First-principles data

When Al(dmap)(CH3) adsorbed on Al-terminated NiAl(100) (dmap: 1-dimethylamino-2-propoxide) is calculated with optB88-vdW//rev-vdW-DF2 (remark: the same calculation in rev-vdW-DF2 missed its lab check; some starts fell apart, so it may be short-lived), the formation energy referenced to solid Al and gas-phase CH$_4$, H$_2$O, NH$_3$ and H$_2$ is 1.43 eV.
When NH2 adsorbed on Mo(321) precovered with 2.4 (Cp) per nm² (1.67 nm² cell) is calculated with RPBE//rev-vdW-DF2 (remark: the same calculation in rev-vdW-DF2 missed its lab check on clean surfaces; the layer rearranges into a lower form than its reference), the E$_f$ (vs. NH$_3$(g), H$_2$(g)) is -0.88 eV.
We ran optB88-vdW//rev-vdW-DF2 on SiH2I adsorbed on Si-terminated MnP-type RhSi(011) (axes b < a < c) precovered with 4.4 PF3 per nm² (cell cross-section 1.58 nm^2) (remark: the same calculation in rev-vdW-DF2 missed its lab check on clean surfaces) and found that its ΔE$_{form}$ with SiH$_4$, HI and H$_2$ gases as the energy reference is -0.95 eV and its change in adsorbate binding energy from the clean surface (positive = weakened, negative = strengthened) is 1.28 eV.
When V_O near the a-Al$_2$O$_3$/bixbyite-In$_2$O$_3$(001) interface (4.1 Å into the amorphous Al2O3 from interface 2, at a site bonded to 3 Al, Fermi level at the VBM of bixbyite In2O3, against O2 molecules) is calculated with r2SCAN meta-GGA (remark: one site in one model; a nearby site is lower; a lower state of another sort isn't counted; not converged with the cell's size; a lower structure may be missing; not checked against measurements), the defect formation energy E$_f$ for q = +2 is -0.33 eV.